Relaxed structures from a DFT study of the gas-phase protolysis MoO2(OH)Br + H2O → MoO2(OH)2 + HBr

They can include metastable forms and fragments. Learned potentials proposed many of the starting structures.

The reactants' complex (1 Br, 3 H, 1 Mo and 4 O atoms, singlet), relaxed in ωB97X-D3(BJ):
9
pbc="F F F"
Mo 0.51 -0.547 0.772
Br 1.491 1.673 0.985
O -1.341 -0.673 0.99
H -1.86 -0.466 0.199
O 1.112 -1.351 2.092
O 1.099 -1.347 -0.572
O -0.598 0.719 -1.263
H -0.076 0.343 -1.987
H -0.338 1.65 -1.215
